Calculated properties

At the DFT-HSE06 level, a film, in (110) orientation, of RuCo2Al intermetallic (~8 Å thick) shows a net magnetic moment of 1.29 μB per atom.

At the DFT-PBEsol level, ordered Mn3Al0.5Ga0.5 (No. 123) shows a net magnetic moment of 0.74 μB per atom.

At the DFT-r2SCAN level, a (10-10)-oriented surface of NiGaF6 (nickel gallium fluoride) (No. 148) (t_film = 5.6 Å) shows a net magnetic moment of 0.25 μB per atom.

At the HSEsol level, EuCdPb intermetallic (No. 186) shows a net magnetic moment of 2.34 μB per atom.

According to HSEsol, U2SbN2 (No. 139) has a net magnetic moment of 0.63 μB per atom.

According to DFT-r2SCAN, NpOSe (No. 129) has a net magnetic moment of 1.00 μB per atom.

According to BEEF-vdW, EuMg2Ge2 (europium magnesium germanide) (No. 69) has a net magnetic moment of 1.42 μB per atom.

According to DFT-HSE06, a (110)-oriented surface of Fe3PtNi2 intermetallic (No. 123) (t_film = 5.5 Å) has a net magnetic moment of 1.93 μB per atom.